| Formula | Case | Method | Remark | Result |
|---|---|---|---|---|
| reaction C6H6* → cyclo[CCHCHCHCHCH]* + H* on Si-terminated C54-TiSi2(111) | - | RPBE//rev-vdW-DF2 | - | energy of the transition state relative to the gas-phase reactant 1.47 eV |
| the reaction Al(acac)I2* → AlI2* + acac* on Al-terminated θ-CuAl2(001) | acac: acetylacetonate | RPBE//rev-vdW-DF2 | DFT didn't follow the whole path | energy of the transition state relative to the gas-phase reactant 0.58 eV |
| splitting of chemisorbed SiO into oxygen and silicon adatoms on Mo(110) pre-covered by oxygen at 10.7 atoms/nm² | 1.12 nm² of surface per periodic cell | rev-vdW-DF2 | this method missed its lab check on clean surfaces' barriers; the layer has a lower arrangement that the search missed; the saddle has no imaginary mode on a rigid slab; the layer rearranges into a higher form than its reference, and a lower one may exist; any barrier to entering the layer is left out | energy of the transition state relative to the gas-phase reactant -2.07 eV |
| the reaction SiF3N(CH3)2* → N(CH3)2* + SiF3* on Ni/Si-terminated NiSi(111) | - | RPBE//rev-vdW-DF2 | - | energy of the transition state relative to the gas-phase reactant 0.69 eV |
| reaction Ru(acac)2(CO)2* → Ru(acac)2(CO)* + CO* on Ru(0001) precovered with 12.6 Si per nm² | 1.59 nm² cell, acac: acetylacetonate | optB88-vdW//rev-vdW-DF2 | the same calculation in rev-vdW-DF2 missed its lab check on clean surfaces' barriers; the layer has a lower arrangement that the search missed; the search may have missed a lower arrangement of the layer; DFT didn't follow the whole path | energy of the transition state relative to the gas-phase reactant -0.18 eV |
| the reaction Ir(EtCp)(cod)* → Ir(cyclo[CCH2CH2CHCHCH2CH2CH])(EtCp)* + H* on Ir(111) precovered with 5.0 O per nm² | 1.61 nm² cell, cod: 1,5-cyclooctadiene | optB88-vdW//rev-vdW-DF2 | the same calculation in rev-vdW-DF2 missed its lab check on clean surfaces' barriers; the barrier may be too high, as the path starts above the reactants' lowest state; any barrier to entering the layer is left out | energy of the transition state relative to the gas-phase reactant -0.66 eV |
| the reaction SiCl3N(CH3)2* → N(CH3)2* + SiCl3* on Si-terminated NiSi2(111) | - | RPBE//rev-vdW-DF2 | only an estimate, as no saddle converged; further bonds break past the saddle | energy of the transition state relative to the gas-phase reactant 1.58 eV |
| reaction Al(C2H5)3* → Al(C2H5)2* + C2H5* on Al/Ni-terminated NiAl(110) precovered with 3.0 (Cp) per nm² | 1.64 nm² of surface per periodic cell | RPBE//rev-vdW-DF2 | - | energy of the transition state relative to the gas-phase reactant 2.45 eV |
| elementary step SiCl3N(CH3)2* + * → SiCl2N(CH3)2* + Cl* on Mo3Si(110) with Si termination | - | r2SCAN+rVV10//rev-vdW-DF2 | the same calculation in rev-vdW-DF2 missed its lab check | energy of the transition state relative to the gas-phase reactant -0.39 eV |
| CH3CH2CH2CH3* → CH3CH2CH2CH2* + H* on Rh(111) | - | RPBE//rev-vdW-DF2 | - | energy of the transition state relative to the gas-phase reactant 1.22 eV |
| elementary step SiH3CH3* + * → SiH2CH3* + H* on CoSi2(111) with Si termination | - | RPBE//rev-vdW-DF2 | - | energy of the transition state relative to the gas-phase reactant 0.68 eV |
| the reaction Al(CH3)3* → Al(CH3)2* + CH3* on Al/Sc-terminated Al3Sc(111) precovered with 16.4 Al per nm² | 1.16 nm² cell | optB88-vdW//rev-vdW-DF2 | the same calculation in rev-vdW-DF2 missed its lab check on clean surfaces' barriers; the surface itself rearranges; only an estimate, as no saddle converged; the top lies below the separated reactants or products | energy of the transition state relative to the gas-phase reactant -1.24 eV; energy of the transition state less that on the clean surface, both relative to the gas -0.38 eV |
| CH3CHCH2* decomposition to CH2CHCH2* + H* over Co/Si-terminated CoSi(100) with 15.4 atoms/nm² of predeposited silicon | 1.17 nm² of surface per periodic cell | r2SCAN+rVV10//rev-vdW-DF2 | the same calculation in rev-vdW-DF2 missed its lab check on clean surfaces' barriers; the barrier may be too high, as the path starts above the reactants' lowest state; the surface itself rearranges; the layer rearranges into a higher form than its reference, and a lower one may exist; the slab's lower magnetic state isn't used | energy of the transition state relative to the gas-phase reactant -0.05 eV; energy of the transition state less that on the clean surface, both relative to the gas 0.88 eV |
| splitting of adsorbed CO2 into adsorbed CO and one O adatom on the Si-terminated (112) face of tetragonal MoSi2 precovered with oxygen at an areal density of 12.1 atoms/nm² | 1.24 nm² of surface per periodic cell | optB88-vdW//rev-vdW-DF2 | the same calculation in rev-vdW-DF2 missed its lab check on clean surfaces' barriers; the layer has a lower arrangement that the search missed; the barrier may be too high, as the path starts above the reactants' lowest state; the surface itself rearranges; the layer rearranges into a higher form than its reference, and a lower one may exist; may include a further rebuilding of the surface | energy of the transition state relative to the gas-phase reactant 0.48 eV |
| surface step Al(Me-amd)(CH3)2(ads) → Al(Me-amd)(CH3)(ads) + CH3(ads) on the Al/Co termination of CoAl(110) | Me-amd: N,N'-dimethylacetamidinate | RPBE//rev-vdW-DF2 | - | energy of the transition state relative to the gas-phase reactant 0.25 eV |
| the reaction Al(N(CH3)2)2(acac)* → Al(N(CH3)2)(acac)* + N(CH3)2* on Al/Rh-terminated RhAl(110) | acac: acetylacetonate | RPBE//rev-vdW-DF2 | the top lies below the separated reactants or products | energy of the transition state relative to the gas-phase reactant 0.06 eV |